Computed values

formula, case, theory, remark, "log10 of the site-normalized backward rate constant in s⁻¹ at unit coverages, 300 °C"
reaction Ru(acac)* → Ru(CH3C(O)CHC(CH2)O)* + H* on Ru(10-11), acac: acetylacetonate, harmonic transition-state theory on optB88-vdW//rev-vdW-DF2, the same calculation in rev-vdW-DF2 missed its lab check on barriers, 7.1